DFT-LDA gives a (100) slab of orthorhombic InBiO₄ (Cmmm) (10.2 Å film) (remark: doubtful: it includes the strain energy of another functional's geometry) a surface energy per unit area of 1.5 J/m^2.